First-principles data

We ran PET-MAD-S 1.6 (machine-learned potential) on VSiC<sub>2</sub> (space group R3m) and found that its Voigt–Reuss–Hill shear modulus is 105.1 GPa, its VRH-averaged elastic modulus E is 272.2 GPa, its elastic constant C<sub>11</sub> is 392.0 GPa, its elastic constant C<sub>12</sub> is 118.0 GPa, its elastic constant C<sub>13</sub> is 149.9 GPa and its elastic constant C<sub>33</sub> is 374.5 GPa.
When Sc<sub>3</sub>Zr (space group P-6m2) is calculated with HSE06, the V/N is 24.7 Å³ per atom.